DFT results

We ran r2SCAN on neutral Va_P (9-fold site) in hexagonal ScNi6P4 (#187) (33-atom cell) and found that its average outward relaxation of the first-neighbor shell around the defect is 0.023 Å and its largest host-atom relaxation distance is 0.085 Å.

When neutral Va_Al in Heusler HfNi2Al (32-atom cell) is calculated with r2SCAN, the average outward relaxation of the first-neighbor shell around the defect is 0.090 Å and the largest host-atom relaxation distance is 0.090 Å.

When neutral As_B in tetragonal Ga2BAs3 (#119) (54-atom cell) is calculated with r2SCAN, the average outward relaxation of the first-neighbor shell around the defect is 0.333 Å and the largest host-atom relaxation distance is 0.356 Å.

When neutral Va_K (next to 3 As, 3 K and 3 Rb) in trigonal RbK5As2 (#156) (24-atom cell) is calculated with r2SCAN, the average outward relaxation of the first-neighbor shell around the defect is -0.234 Å and the largest host-atom relaxation distance is 0.515 Å.

When neutral Va_In in monoclinic InCuGa2O4 (#12) (32-atom cell) is calculated with r2SCAN, the average outward relaxation of the first-neighbor shell around the defect is -0.467 Å and the largest host-atom relaxation distance is 1.418 Å.

When neutral Va_Pd (site 1 of 5) in tetragonal HfPd14Ag (#123) (32-atom cell) is calculated with r2SCAN, the average outward relaxation of the first-neighbor shell around the defect is -0.039 Å and the largest host-atom relaxation distance is 0.045 Å.

We ran r2SCAN on neutral Va_Zr in cubic ScZrIrAg (#216) (32-atom cell) and found that its average outward relaxation of the first-neighbor shell around the defect is -0.435 Å and its largest host-atom relaxation distance is 1.039 Å.

We ran r2SCAN on a neutral Ga vacancy (12-fold site) in ScRhGa5 (P4/mmm) (28-atom cell) and found that its average outward relaxation of the first-neighbor shell around the defect is -0.033 Å and its largest host-atom relaxation distance is 0.086 Å.